Computed values

[PBE] Al3 In1 Sb4 in #38, -1% uniaxial strain along [001]: lattice parameter a = 4.491 Å, b lattice parameter = 8.987 Å, c-axis length = 12.51 Å, density = 4.491 g/cm³, average nearest-neighbor distance = 2.712 Å, shortest bond length from Sb to its first coordination sphere = 2.679 Å